We ran r2SCAN on the F-for-O substitution in amorphous In-Ga oxide with 2 In to every 1 Ga (at an O site with original Ga–O bonds of 1.87 and 1.89 Å and In–O bonds of 2.41 and 2.47 Å) (remark: a learned potential made the glass; not checked against measurements; one site in one model; in a larger cell the conduction band may take its electrons) and found that its transition level below conduction band (+1/-1) is -0.73 eV. When an In atom (bonded to 6 O at 2.09 to 2.31 Å) in a-InGaZnO4 cooled at a rate of 3 × 10¹² K/s (no defects, quench #4) is calculated with r2SCAN (remark: such values missed their lab check, which had only other elements; a learned potential made the glass), the quadrupole coupling C_Q of ¹¹⁵In is 127 MHz and the field-gradient asymmetry η is 0.86. We ran binary-encounter-Bethe (BEB) theory on Hartree-Fock orbitals with an ωB97M-V threshold on gaseous NiCp(OH) (name: (cyclopentadienyl)(hydroxo)nickel) (remark: not checked against measurements; its ionization threshold is unsure; Hartree-Fock's electronic state may differ from DFT's) and found that its peak total electron-impact ionization cross section is 14.4 Å² and its electron energy at the peak of the ionization cross section is 85 eV. We ran r²SCAN + harmonic transition-state theory on a Si dangling bond (backed by two N and one O) near the interface of Si4O5N2 on Si(001) (1.9 Å into the amorphous Si4O5N2 from interface 1, total charge 0, reaction: Si-H + H′2 → Si-H′ + HH′) (remark: one path at one site in one model; only H's modes are counted; no tunnelling; not checked against measurements) and found that its kinetic isotope effect on the forward rate, hydrogen over deuterium (at 125 °C) is 1.5, its kinetic isotope effect on the forward rate, hydrogen over deuterium (at 400 °C) is 1.8, its kinetic isotope effect on the reverse rate, hydrogen over deuterium (at 125 °C) is 1.5 and its kinetic isotope effect on the reverse rate, hydrogen over deuterium (at 400 °C) is 1.8. We ran PBEsol at r²SCAN's lattice on Al_{Si} in sinoite (Si2N2O) (charge -1, C1 symmetry, atom: the defect's Al, with 1 O and 3 N as neighbours) and found that its single-atom (Einstein) wavenumber (stiffest axis, with all other atoms held) is 558 cm-1. We ran ωB97M-V without VV10//ωB97X-D3(BJ) on gaseous MoO2S (name: dioxosulfidomolybdenum) (remark: not checked against measurements) and found that its mean static electronic polarizability is 9.69 Å³. We ran PBEsol on w-ZnO with 2.08% Ti and 2.08% compensating vacancies on the cation sublattice (no applied stress, one SQS realization with cell contents Zn46TiO48) (remark: not checked against measurements) and found that its electromechanical coupling kt² is 6.8 %. We ran r²SCAN-D4//ωB97X-D3(BJ) on the gas-phase dissociative electron attachment e⁻ + AsF2Br → AsF2 + Br⁻ (remark: not checked against measurements) and found that its thermochemical threshold energy at 0 K is -0.37 eV.